DFT results

Formula, Space group, Case, Functional, Remark, Result
Na adatom on free-standing h-BN monolayer containing a four-atom nanopore (one N and its three nearest neighbours) with O in place of its 6 rim atoms, -, -, r2SCAN+rVV10, "not checked against measurements; the atom falls into the opening, which then holds it; leaving the opening costs more", energy barrier for passing through the monolayer from the landing site 0.00 eV
an extra Mn atom in amorphous SiO2, -, mean over cells' lowest sites, r2SCAN, not checked against measurements; a learned potential made the glass; inside a band, (2+/3+) CTL above the VBM -1.34 eV
the aqueous equilibrium [Ta(C6H4O2)(OH)3(H2O)] ⇌ [TaO(C6H4O2)(OH)2(H2O)]⁻ + H⁺, -, "ligand, in any protonation state: catecholate", LC-ωPBE-D3(BJ)/SMD//B3LYP-D4 with no outer waters and a literature proton hydration energy, the same calculation in ωB97M-V/SMD missed its lab check; the method's mean absolute error on like measurements is 4.1 log units, acid dissociation exponent at 25 °C 6.8
"initially bare TiN(100), then modified (added F: 2.8 per nm²)", -, "recoil ejection of F from the surface, kick along the outward normal to the F atom, which has 1 F-Ti bond to the surface and is outermost, 0.71 nm² cell at 0 K, one trajectory after a recoil of 6.479 eV", r2SCAN molecular dynamics, the fragment may still share charge with the slab where its flight was stopped, "E_kin,⊥ of the F atom at 6.9 fs 5.16 eV; E_kin,⊥ of the F atom at 14.91 fs 3.68 eV; E_kin,⊥ of the F atom at 22.7 fs 2.79 eV; E_kin,⊥ of the F atom at 33.47 fs 2.14 eV; E_kin,⊥ of the F atom at 45.47 fs 1.83 eV"
amorphous ternary oxide containing gallium and zinc in a mole ratio of 1 to 2, -, "Zn atom (bonded to 4 O; 3.91 Å from the defect) at an O vacancy (charge 0; the missing O was bonded to 2 Ga and 1 Zn; nearest metals Ga at 1.6 Å, Ga at 1.6 Å, Zn at 2.9 Å, Zn at 3.4 Å and Zn at 3.4 Å)", HSE06 on r2SCAN geometries, such values missed their lab check; a learned potential made the glass; includes a lasting rearrangement of the glass, C_Q (e²qQ/h) of ⁶⁷Zn -21.5 MHz
amorphous Al₂O₃ network, -, "reaction Al-O + H2 → Al-H + H-O of one molecule with one Al-O bond, at one 1.72 Å bond picked for a low transition state, with the attacked Al bonded to 4 O, and the leaving O to 3 Al at angles of 127° and 148° to the bond", transition-state theory on r2SCAN+rVV10, not checked against measurements; a learned potential made the glass; other bonds change too; may be several orders of magnitude too high; the search is unsure in glasses with a metal; the attacked bond doesn't fully break; a higher saddle may lie on the way; no tunnelling or back reaction, "lg k at 25 °C (rate constant k in s⁻¹, reactant molecule already beside the bond) 0.6"
"slab model of the tetragonal HfO₂ (110) surface (P42/nmc, free-standing, 6 cation layers)", -, "indexed on a 3.6 × 3.6 × 5.2 Å cell, at +3% biaxial strain, bare, held to its symmetry", r2SCAN on r2SCAN+rVV10 geometries, not checked against measurements, total energy of the uncleaved crystal at matching strain relative to that of undeformed monoclinic bulk (space group P21/c) 207.4 meV per cation
amorphous indium gallium zinc oxide with an atomic ratio of In:Ga:Zn = 2:2:1, -, "Zn atom (with a share of the trapped electrons; neighbours O at 2.02, 2.09 and 2.22 Å; nearest metal Zn at 2.50 Å; 5.04 Å from the defect) at interstitial H (charge -1; as a hydroxyl; nearest metals Ga at 2.4 Å, Zn at 2.6 Å, Zn at 2.6 Å, In at 2.8 Å and Ga at 2.9 Å)", HSE06 ΔSCF on r2SCAN geometries, "not checked against measurements; a learned potential made the glass; it may ionize in a larger cell; metals trap two of the electrons, and in HSE06 such forms are almost never as stable as charge +1; without the cell's charged background, about 0.2 eV higher per unit of positive charge", "Zn 2p chemical shift in binding energy, referenced to the average of all Zn sites in the defect-free film -0.32 eV"
CH₃CH(CH₃)NCH₂* → CH₃CH(CH₃)NCH* + H* on Al/Co-terminated CoAl(110), -, -, harmonic transition-state theory on rev-vdW-DF2, this method missed its lab check on barriers, "log10(k_rev/s⁻¹) at 300 °C, per site at unit coverages 6.9; log10 of the reaction probability per incident gas molecule at 300 °C 0.0"
electron-impact ion-pair formation from gas-phase Pd(OH) giving Pd⁺ + OH⁻, -, -, ωB97M-V//ωB97X-D3(BJ), not checked against measurements, 0 K thermochemical threshold energy 8.76 eV
β-Si3N4(0001) with 6.0 NH2 and 6.0 NH per nm², -, "etch step (*N)2(*NH)TiF + HF(g) + H2O(g) → (*N)2TiF2···*NH2 + H2O(g) (HF adding across the Ti-N back bond (to *NH), with H2O as the proton's relay; Ti in place of the reacting Si atom), 1.50 nm² cell", transition-state theory on HSE06-D3(BJ)//r2SCAN+rVV10, r2SCAN+rVV10 missed its lab check on barriers; a lower path may exist, log10 of the elementary-step rate constant in s⁻¹ from the adsorbed state at T = 25 °C -1.6; log10 of the elementary-step rate constant in s⁻¹ from the adsorbed state at T = 250 °C 4.4; log10 of the elementary-step rate constant in s⁻¹ from the adsorbed state at T = 600 °C 7.6
[Cu(C₃H₄N₂)(H₂O)₄]2+ cation in aqueous media, -, "square pyramidal, doublet, ligand bound by 1 ring N, protonated at ring N; ligand, in any protonation state: imidazole", ωB97M-V/SMD//B3LYP-D4 with no outer waters, -, net atomic charge of copper from intrinsic atomic orbitals 1.45 e; intrinsic atomic orbital charge on the imidazole ligand 0.19 e; mean IAO fragment charge per aquo ligand 0.09 e; IAO charge on the most positive H 0.444 e; unpaired spin population on the Cu atom 0.76
C diffusion in bulk bcc Nb, -, -, RPBE, the same calculation in r2SCAN missed its lab check, migration barrier of the interstitial C 1.35 eV
4H-SiC, P63mc, "F on C's site next to N on C's site, 4H polytype, charge +1, spin 1/2, on the hexagonal site of C and the quasi-cubic site of C, about C1 symmetry, nucleus: C with 4 Si at 1.88 Å, 4.93 Å from the atom with the most spin", HSE06, this charge is never the stable one, ¹³C hyperfine tensor eigenvalue with the smallest absolute value 29.0 MHz; ¹³C hyperfine tensor eigenvalue with the second-largest absolute value 29.3 MHz; largest-magnitude principal value of the ¹³C hyperfine tensor 37.7 MHz; core-polarization contribution to the ¹³C isotropic hyperfine coupling constant -2.37 MHz
"N–Mo pair (neutral atoms, isolated)", -, "lowest electronic state found, head-on collision, by centre-of-mass energy", scalar-relativistic LDA, not checked against measurements, closest-approach distance at 1000 eV 0.4185 Å; closest-approach distance at 3000 eV 0.2717 Å
amorphous ternary oxide containing indium and zinc in a mole ratio of 1 to 1, -, "In atom (bonded to 6 O; 2.61 Å from the defect) at interstitial H (charge +1; as a hydroxyl; nearest metals Zn at 2.5 Å, In at 2.6 Å, In at 2.6 Å, Zn at 2.6 Å and Zn at 2.9 Å)", r2SCAN, "such values missed their lab check, which had only other elements; a learned potential made the glass; includes a lasting rearrangement of the glass", quadrupole coupling constant C_Q of ¹¹⁵In -181 MHz; quadrupolar asymmetry 0.28
atomic O adsorbed on bare wurtzite ZnO(10-10), -, coverage 0.75 per nm², RPBE-D3//r2SCAN+rVV10, not checked against measurements; a bond of the surface opens, adsorption energy (negative if bound) -1.88 eV; ΔE_ads relative to ½ O₂(g) 1.02 eV
one added water molecule (whole or as two hydroxyls) in amorphous In-Zn oxide (In:Zn = 1:3), -, "at a site beside a void where it rests at charge 0 as two hydroxyls, with O bonded to Zn at 1.96 Å, Zn at 2.08 Å, Zn at 2.48 Å, and O bonded to Zn at 2.07 Å, In at 2.16 Å, Zn at 2.37 Å", r2SCAN, "a learned potential made the glass; not checked against measurements, and a related check on crystals missed; one site in one model", E_2OH − E_molecule -0.54 eV
the reaction CH3NH* → CH3N* + H* on Co/Si-terminated CoSi2(110), -, -, RPBE//rev-vdW-DF2, -, activation energy from the adsorbed reactant 1.11 eV
yttrium telluride (YTe₂), #129, r2SCAN structure, r2SCAN + Boltzmann transport with a constant mean free path, "this method missed its lab check; without dispersion, so weakly bound layers or chains may lie too far apart; may not be converged; so anisotropic that a polycrystal's value can lie far from the mean; numerically unsure, as it hardly conducts in one direction", apparent carrier concentration from the magnitude of the mean Hall coefficient at 295 K 0.601 ×10²² cm⁻³
zinc blende SiGe, -, "tungsten in an interstitial position (Wᵢ), an ordered alloy, in its lowest form at each charge", r2SCAN, not checked against measurements, "relaxation volume of the defect with charge +1, electron chemical potential at the VBM 7.4 Å³; charge-state +1 relaxation volume, Fermi level pinned to the conduction band edge 4.6 Å³; dE_f/dε_∥ ((001) biaxial strain, tension positive, charge state +1, E_F = E_VBM) -51 meV/%; lowest slope of formation energy vs. tensile strain among defect orientations, uniaxial stress along [110], charge +1, Fermi level at the valence band maximum -25 meV/%; maximum strain derivative of the defect formation energy over orientations, uniaxial tension along [110], charge state +1, Fermi level at the VBM -24 meV/%"
α-quartz SiO₂, #154, "substitutional sulfur on the oxygen site (S(O)), charge +2, atom: Si with 3 O at 1.58 to 1.59 Å and 1 S at 2.35 Å, 1.8 Å from the defect", r2SCAN, "metastable, as the same atoms form a lower defect", ground-state Bader charge of Si 3.11 e; Bader charge difference Δq of Si (defective minus pristine crystal) -0.12 e
Al adatom on the Al/Ru-terminated (211) surface of CsCl-type RuAl, -, ideal cut, RPBE + transition-state theory with an assumed prefactor, the same calculation in r2SCAN missed its lab check on pure metals' adatoms; no saddle was resolved above the path's highest minimum; the saddle point is unconfirmed; this ideal face wouldn't be stable in equilibrium; uses lower magnetic states in which it wasn't relaxed, log10 of the defect diffusion coefficient along [011̄] in cm²/s at 300 °C -16.7
elementary step Al(CH₃)F* + * → AlF* + CH₃* on Mo(321), -, -, harmonic transition-state theory on r2SCAN+rVV10//rev-vdW-DF2, the same calculation in rev-vdW-DF2 missed its lab check on barriers, "log10(k_f/s⁻¹) at 200 °C 12.2; log10(k_f/s⁻¹) at 300 °C 12.3; log10(k_f/s⁻¹) at 400 °C 12.3; log10(k_rev/s⁻¹) at 300 °C, per site at unit coverages 6.6"
amorphous silicon oxyfluoride (SiOF) whose F atomic fraction is 7% (represented by Si₃₆F₈O₆₈), -, "reaction Si-F + H2 → Si-H + HF of one molecule with one Si-F bond, at one 1.58 Å bond picked for a low product, with the attacked Si bonded to 1 F and 3 O, and the leaving F to 1 Si, at the transition state", r2SCAN+rVV10, the glass is a bond-switching model, imaginary frequency (rest of the glass fixed) 755 cm^-1; Si–F distance (attacked atom to leaving atom) 2.07 Å; distance of the molecule's attacking hydrogen atom from the attacked silicon atom 1.62 Å; H(attacking)–H(transferred) distance 0.98 Å; F···H distance (leaving atom to transferred atom) 1.18 Å
amorphous indium gallium zinc oxide with an atomic ratio of In:Ga:Zn = 1:1:4, -, "Zn atom (bonded to 4 O at 1.89 to 2.13 Å), defect-free, quenched sample 1", r2SCAN with semicore states, "such values missed their lab check; a learned potential made the glass; the sign means little, as η is near 1", C_Q (e²qQ/h) of ⁶⁷Zn -24.6 MHz
dissociation of gas-phase HCOF⁺ into FCO⁺ and H, -, -, ωB97M-V//ωB97X-D3(BJ), not checked against measurements, dissociation energy at 0 K 1.42 eV
Al₀.₂₅Ga₀.₇₅N(0001)–Al₂O₃ interface structure, -, O atom (bonded to 3 Al at 1.71 to 1.87 Å; 2.9 Å from the defect's centre; 5.1 Å into the amorphous Al2O3 from the interface at the Ga face (0001) of Al0.25Ga0.75N) at an O vacancy (charge +2; 4.8 Å into the amorphous Al2O3 from the interface at the Ga face (0001) of Al0.25Ga0.75N) in a stack, r2SCAN ΔSCF on HSE06 geometries, atoms' shifts narrowly missed their lab check; one small model of the interface; the glass has partly ordered; includes a wider rearrangement of the stack, O 1s core-level shift relative to the same atom in the defect-free structure 1.45 eV
single Cl-for-O substitution in an amorphous oxide with cation composition In:Ga:Zn = 1:4:1, -, "at an O site originally bonded to Ga at 1.83 Å, Ga at 1.92 Å, Ga at 2.15 Å", HSE06 (relaxed in HSE06), a learned potential made the glass; not checked against measurements; one site in one model; includes a lasting rearrangement of the glass, (−/+) CTL below the CBM -0.51 eV
the gas-phase dissociative ionization e⁻ + B(iPr)Cl2 → BCl2 + iPr⁺ + 2 e⁻, -, -, CCSD(T)//ωB97X-D3(BJ), not checked against measurements, 0 K thermochemical threshold energy 11.66 eV
gaseous ZnCl(NMe2)⁺, -, "doublet, cation of: chloro(dimethylamido)zinc", ωB97X-D3(BJ), -, Hirshfeld partial charge on zinc 0.70 e; Hirshfeld partial charge on chlorine -0.18 e; partial charge of the N(CH₃)₂ ligand by Hirshfeld partitioning 0.48 e; integrated spin density on the Zn atom (Hirshfeld partitioning) 0.04; integrated spin density on the Cl atom (Hirshfeld partitioning) 0.00; Hirshfeld spin pop. on NMe2 0.96
"P21/c-phase HfO₂ with 6.25% of cation sites La, 6.25% of cation sites Sc and 3.12% of O sites vacant to compensate charge", -, "stress-free, one quasi-random Hf28La2Sc2O62 cell", r2SCAN+rVV10, -, crystallographic density 9.495 g cm⁻³; effective polar phonon frequency ω_eff 323 cm^-1